1. gaseous dmbd, name: 2,3-dimethyl-1,3-butadiene: binary-encounter-Bethe (BEB) theory on Hartree-Fock orbitals with an ωB97M-V threshold maximum total EI cross section 14.6 Å²
2. gaseous XeF, name: xenon monofluoride: binary-encounter-Bethe (BEB) theory on Hartree-Fock orbitals with an ωB97M-V threshold (remark: not checked against measurements; its ionization threshold is unsure) maximum total EI cross section 5.69 Å², electron ionization (EI) cross-section peak energy 72 eV